Calculated properties

crystal & space group & functional & calculated band gap [eV] \\
\hline
ZrTaOs2Ir4 & I4/mmm & PBE & 0.00 \\
Li$_{5}$CuO$_{3}$ & Cmme & HSE06 & 3.30 \\
KTaB$_{2}$O$_{6}$ & Pmn2$_{1}$ & HSE06 & 5.29 \\
HgSi2O5 & C2 & DD-r²SCANH with spin-orbit coupling & 7.52 \\